Calculated properties

compound, space group, case, theory, result
Sr2NiO3F, P4/nmm, -, PBEsol, stiffness matrix element C13 72.63 GPa; stiffness matrix element C33 177.3 GPa; stiffness matrix element C44 43.05 GPa; highest spin moment of any atom 0.643 μB; Hill-averaged Poisson ratio 0.296; polycrystalline longitudinal elastic wave velocity v_l 5.817 km/s
Li3FrS2, P-3m1, -, PBEsol, stiffness matrix element C13 6.60 GPa; stiffness matrix element C33 8.03 GPa; stiffness matrix element C44 6.18 GPa; Hill-averaged Poisson ratio 0.290; polycrystalline longitudinal elastic wave velocity v_l 2.291 km/s; aggregate shear-wave velocity V_S 1.246 km/s
Sc2S2Se, R3m, -, r2SCAN+D3(BJ), stiffness matrix element C13 13.47 GPa; stiffness matrix element C33 49.35 GPa; stiffness matrix element C44 12.01 GPa; Hill-averaged Poisson ratio 0.248
L10 IrNb, -, -, PBEsol, stiffness matrix element C13 216.2 GPa; stiffness matrix element C33 468.1 GPa; stiffness matrix element C44 149.1 GPa; Hill-averaged Poisson ratio 0.319; polycrystalline longitudinal elastic wave velocity v_l 5.384 km/s; aggregate shear-wave velocity V_S 2.776 km/s
SnMgCl6, P312, -, r2SCAN, stiffness matrix element C13 23.08 GPa; stiffness matrix element C33 72.10 GPa; stiffness matrix element C44 21.58 GPa; Hill-averaged Poisson ratio 0.261; polycrystalline longitudinal elastic wave velocity v_l 4.538 km/s; aggregate shear-wave velocity V_S 2.580 km/s
GaCuSiTe4, I-4, with the lattice vectors of CuInSiTe4, r2SCAN, stiffness matrix element C13 19.22 GPa; stiffness matrix element C33 40.31 GPa; stiffness matrix element C44 27.34 GPa; Hill-averaged Poisson ratio 0.191; polycrystalline longitudinal elastic wave velocity v_l 3.151 km/s; aggregate shear-wave velocity V_S 1.947 km/s
ScYCO, R-3m, -, r2SCAN, stiffness matrix element C13 93.74 GPa; stiffness matrix element C33 248.3 GPa; stiffness matrix element C44 65.14 GPa; Hill-averaged Poisson ratio 0.276; polycrystalline longitudinal elastic wave velocity v_l 7.437 km/s; aggregate shear-wave velocity V_S 4.136 km/s
USbS, P4/nmm, -, PBEsol, stiffness matrix element C13 26.80 GPa; stiffness matrix element C33 181.8 GPa; stiffness matrix element C44 51.37 GPa; highest spin moment of any atom 2.075 μB; Hill-averaged Poisson ratio 0.277
Mn2MgB2, I4/mmm, -, PBEsol, stiffness matrix element C13 123.3 GPa; stiffness matrix element C33 441.4 GPa; stiffness matrix element C44 133.7 GPa; highest spin moment of any atom 0.481 μB; Hill-averaged Poisson ratio 0.313
Ga3Co4Ge, R-3m, -, r2SCAN, stiffness matrix element C13 118.8 GPa; stiffness matrix element C33 328.2 GPa; stiffness matrix element C44 71.62 GPa; highest spin moment of any atom 0.740 μB; Hill-averaged Poisson ratio 0.312; polycrystalline longitudinal elastic wave velocity v_l 5.675 km/s
FePd2Ni, P4/mmm, -, PBEsol, stiffness matrix element C13 167.4 GPa; stiffness matrix element C33 269.9 GPa; stiffness matrix element C44 117.9 GPa; highest spin moment of any atom 3.141 μB; MAE (positive for easy axis) -0.039 meV atom⁻¹; MAE density (easy axis if positive) -0.478 MJ/m³
VKSe2, P63/mmc, -, SG4, stiffness matrix element C13 27.79 GPa; stiffness matrix element C33 139.7 GPa; stiffness matrix element C44 39.22 GPa; Hill-averaged Poisson ratio 0.228; polycrystalline longitudinal elastic wave velocity v_l 4.820 km/s; aggregate shear-wave velocity V_S 2.861 km/s